Calculated properties

## single W adatom on a single pseudomorphic layer of Ru on Pt(111)
GGA-PBEsol results
remark: the adatom is metastable, as it's lower once it enters or rearranges the surface; the added element's arrangement is assumed
closest Ru separation at the energetically most favourable adsorption site: 2.33 Å
adatom z coordinate at its ground-state site, with the clean surface's topmost atom at z = 0: 1.55 Å
Bader charge at the lowest-energy site: 0.57 e
adatom spin moment magnitude (Hirshfeld) at the preferred adsorption site: 0.00 μ_B